First-principles data

crystal	space group	case	functional	remark	result
the aqueous cleavage of the Si-O bond of Si(CH3)2(OH)-OSiH3 (a cluster model of a low-k organosilicate) by F⁻	-	3 further explicit waters, etchant at 1 mol/L, associative path	ωB97M-V/SMD//B3LYP-D4	this method missed its lab check; the change with temperature is unreliable	largest free energy barrier at 80 °C measured from the reactants or any preceding minimum 89.3 kJ mol⁻¹; per-bond log10 TST rate (rate in s⁻¹) for 1 M etchant at T = 80 °C -0.3
NH2N(ads) → NH2(ads) + N(ads) on the Ru(0001) surface	-	-	harmonic transition-state theory on RPBE//rev-vdW-DF2	-	decadic logarithm of the forward rate coefficient in s⁻¹ at 200 °C 8.9; decadic logarithm of the forward rate coefficient in s⁻¹ at 300 °C 9.7; decadic logarithm of the forward rate coefficient in s⁻¹ at 400 °C 10.3; log10 kb (s⁻¹ per site, unit coverages) at 300 °C -4.4
amorphous In-Ga oxide (In:Ga = 1:2)	-	O atom (neighbours Ga at 1.97 Å (which has 4 O), Ga at 2.02 Å (5 O), In at 2.17 Å (6 O), Ga at 2.24 Å (4 O); 2.66 Å from the defect) at an O vacancy (charge +1; the missing O was bonded to 3 Ga; nearest metals Ga at 1.6 Å, Ga at 1.9 Å, Ga at 2.2 Å, In at 3.2 Å and Ga at 3.7 Å)	LAK on r2SCAN geometries	not checked against measurements; a learned potential made the glass; this form is never the stable one in HSE06	Fermi contact coupling A_iso of ¹⁷O -117 MHz; ¹⁷O hyperfine tensor eigenvalue closest to zero -98.0 MHz; ¹⁷O hyperfine tensor eigenvalue of second-largest magnitude -99.0 MHz; ¹⁷O hyperfine coupling Azz (largest-magnitude principal value) -156 MHz
CF2 adsorbed on bare β-Mo2N(001)	-	coverage 0.69 per nm², intact	r2SCAN+rVV10	the surface is metastable, as it has a lower form; at best metastable, as a reacted form is lower in r2SCAN+rVV10; a bond of the surface opens	net charge of the adsorbed species by Bader partitioning -0.89 e; Δφ upon adsorption 0.26 eV
decomposition step of surface-bound cyclic CH2CH2CH2CH2CH2CH2 to cyclic CH2CH2CH2CH2CH2CH plus adsorbed H on Ir(111)	-	-	RPBE//rev-vdW-DF2	-	transition-state energy relative to the gas-phase reactant 1.25 eV
amorphous HfO2 with 6.7 OH per nm²	-	HfCl4 adsorbed on a full inhibitor layer of bis(dimethylamino)dimethylsilane (bound by SiMe2(NMe2)2 + H* → SiC4H12N* + C2H7N; 1.7 per nm²), less one molecule per cell,, 1.19 nm² cell	transition-state theory on optB88-vdW//r2SCAN+rVV10	not checked against measurements; one patch of a glass that a learned potential made; with estimated vibrations	Ea(molecular desorption, 250 °C) in the Arrhenius rate law 2.08 eV; log10(k_des/s⁻¹) for molecular desorption at 150 °C -6.6; log10(k_des/s⁻¹) for molecular desorption at 250 °C -1.9; log10(k_des/s⁻¹) for molecular desorption at 350 °C 1.4
H atom transfer from adsorbed HCN to the Si-terminated TaSi2(10-12) surface, leaving CN*	-	-	r2SCAN+rVV10//rev-vdW-DF2	not checked against measurements; the surface itself rearranges	reaction energy with each species adsorbed separately 0.35 eV
(101)-oriented α-cristobalite SiO2 with surface concentrations of 2.4 × 10¹⁴ OSi(CH3)3/cm² and 2.4 × 10¹⁴ OH/cm²	-	surface Si atom (bonded to O and 2 C, and to O of the adsorbate; 1.3 Å below the adsorbate-free surface's top heavy atom) beside reacted acetone (turned into C4H9O (with CH3 from the slab, on Si)), at a coverage of 0.61/nm²	r2SCAN ΔSCF on r2SCAN+rVV10 geometries	its lab check passed, but had no case like this; one of several forms of this termination; other products may be lower	Si 2p3/2 core-level binding energy (CLBE, from the surface's pre-adsorption vacuum level, aligned to one measured peak) 106.07 eV; Si 2p3/2 binding energy shift relative to the substrate peak -1.77 eV; initial-state contribution to the Si 2p3/2 core-level shift relative to the substrate peak -1.55 eV; ΔBE_final(Si 2p3/2) vs. substrate peak -0.22 eV
amorphous Al2O3 with 7.2 OH per nm²	-	isopropoxodimethylaluminium adsorbed, 1.11 nm² cell	transition-state theory on HSE06-D3(BJ)//r2SCAN+rVV10	not checked against measurements; includes a surface proton's move; one patch of a glass that a learned potential made; the slab has a lower form	Ea(molecular desorption, 250 °C) in the Arrhenius rate law 2.51 eV; log10(k_des/s⁻¹) for molecular desorption at 150 °C -8.7; log10(k_des/s⁻¹) for molecular desorption at 250 °C -3.0; log10(k_des/s⁻¹) for molecular desorption at 350 °C 0.9; log10(k_des/s⁻¹) for molecular desorption at 450 °C 3.7
low-density a-InGaZnO4 (4.75 g/cm³) with interstitial H	-	model 2 (168 atoms/cell)	r2SCAN + transition-state theory	a learned potential made the glass; the activation energy is too high, to judge by measurements	activation energy for defect diffusion (charge +1, 100–400 °C) 1.52 eV; lg(D0 / cm² s⁻¹), charge state +1, Arrhenius fit over 100–400 °C -1.3
an interstitial O2 molecule in amorphous Ga-Zn oxide (Ga:Zn = 2:1)	-	charge -2, as a peroxide ion, with O bonded to Ga at 1.93 Å, Zn at 2.02 Å, and O bonded to Ga at 2.05 Å, Zn at 2.06 Å	r²SCAN	a learned potential made the glass	length of the O-O bond 1.471 Å; highest harmonic LVM wavenumber of the defect in a rigid host 890 1/cm; average Bader charge of those O atoms -0.71 e
tungsten carbide	P-6m2	isolated 0.71 nm thick (0001) slab, 5 atomic layers, W-terminated on both sides, T = 300 K, transport along [11-20]	RPBE on rescaled r2SCAN geometries	not checked against measurements	width-normalised ballistic conductance for a chemical potential shift of -0.2 eV 5.80 G₀/nm; width-normalised ballistic conductance for a chemical potential shift of -0.1 eV 5.44 G₀/nm; width-normalised ballistic conductance for a chemical potential shift of +0.1 eV 4.84 G₀/nm; width-normalised ballistic conductance for a chemical potential shift of +0.2 eV 4.51 G₀/nm
H transfer from adsorbed HCO to the Mo/Si-terminated tetragonal MoSi2(110) surface to give CO* and H*	-	-	optB88-vdW//rev-vdW-DF2	the same calculation in rev-vdW-DF2 missed its lab check	activation barrier relative to the adsorbed reactant 1.05 eV
gas-phase reaction HCOOH → H2O + CO	-	-	PBE0-D3(BJ)	the same calculation in ωB97M-V missed its lab check on main-group barriers	activation enthalpy of an individual reaction step at 298 K 286.3 kJ mol⁻¹; activation entropy at 298 K and 1 bar (one step) 18 J/(mol K)
nickel monoaluminide	Pm-3m	boron at an interstitial site, B incorporated from B2H6 with loss of H2, at its preferred site coordinated to 2 Ni and 4 Al	RPBE on rescaled r2SCAN geometries	not checked against measurements	solution energy without ZPE correction 2.75 eV; E_sol incl. r2SCAN ZPE 2.45 eV
4H-silicon carbide	-	complex of a silicon vacancy and carbon on the silicon site, 4H polytype, charge -3, spin 1/2, on the hexagonal site of Si and the quasi-cubic site of Si, about Cs symmetry, nucleus: C with 4 C at 1.57 to 1.69 Å, part of the defect, 1.57 Å from the atom with the most spin	HSE06	-	principal ¹³C hyperfine coupling constant of smallest magnitude -28.8 MHz; A(¹³C) principal value (second largest in magnitude) -30.9 MHz; largest-magnitude principal component of the carbon-13 HFC tensor -31.3 MHz; core polarisation term of the ¹³C isotropic HFCC 4.10 MHz
orthorhombic tantalum(V) nitride	-	cobalt at an interstitial site	r²SCAN	this charge state isn't settled	cobalt Bader net charge at a total defect charge of +2 0.94 e
lone Ru ad-atom on Ta(110)	-	-	r2SCAN+rVV10	-	distance to the closest Ta atom at the energetically most favorable site 2.41 Å; height above the topmost atom of the clean surface at the most stable adsorption site 1.70 Å; Bader charge in the most favourable adsorption site -1.00 e; adatom local spin magnetic moment, magnitude, by Hirshfeld analysis at the energetically most favorable site 0.00 Bohr magnetons
the gas-phase reaction Ge(dmamp)2 + NH3 → Ge(NH2)(dmamp) + Hdmamp	-	dmamp: 1-dimethylamino-2-methyl-2-propoxo	PBE0-D3(BJ)	-	absolute value of the TS imaginary frequency 1098 1/cm; breaking N-H bond length in the transition state 1.284 Å; breaking Ge-O bond length in the transition state 2.147 Å; r‡(O···H), forming 1.206 Å; r‡(Ge···N), forming 2.008 Å
second transition state in the aqueous cleavage of the Si-Cl bond of Si(OSiH3)(OH)2-Cl (a cluster model of SiO2 with leftover Cl) by water (helped by HF)	-	3 further explicit waters, etchant at 1 mol/L, associative path; at this point: Si-Cl breaks and H transfer	ωB97M-V/SMD//B3LYP-D4	-	Si–Cl(leaving group) Wiberg bond index 0.33; IAO net charge q(Si) of the central atom 1.85 e; IAO charge q(Cl) of the leaving atom -0.69 e
Li	Fm-3m	-	PBEsol	not checked against measurements	(ħω_p)² 44.1 eV²
gas-phase dissociative electron attachment e⁻ + SnMe3(NCO) → SnMe3 + NCO⁻	-	-	B2GP-PLYP-D3(BJ)//ωB97X-D3(BJ)	not checked against measurements	0 K thermochemical limit for the reaction 0.73 eV
N,N'-dimethyl-2,4-pentanediimine (enamine) adsorbed on bare Cu(111)	-	coverage 1.14 per nm², intact	r2SCAN+rVV10	-	shortest adsorbate–surface C–Cu distance 2.33 Å; shortest adsorbate–surface N–Cu distance 2.15 Å; largest adsorption-induced change in C-C bond length 0.028 Å; largest C-N bond length change upon adsorption 0.013 Å; largest N-H bond length change upon adsorption -0.012 Å
free pair of neutral nitrogen and lutetium atoms	-	lowest-energy state found, separate α and β spatial orbitals	scalar-relativistic MP2	unlike r2SCAN's	twice the total spin projection (2S_z) at 0.2 Å 2; twice the total spin projection (2S_z) at 0.25 Å 2; twice the total spin projection (2S_z) at 0.35 Å 2; twice the total spin projection (2S_z) at 0.4 Å 2; twice the total spin projection (2S_z) at 0.45 Å 2; twice the total spin projection (2S_z) at 0.7 Å 0.00